DFT results

* Cu2CdGeS2Te2 (space group P1): WC (remark: doubtful: it includes the strain energy of another functional's geometry) total-energy difference E − E(ordered Fmm2) 12.44 meV per atom